[DFT-PBE] GaIn₂P₂Sb (space group I4mm): electronic density of states near the Fermi level (within about 0.2 eV) = 0.543 states/eV per atom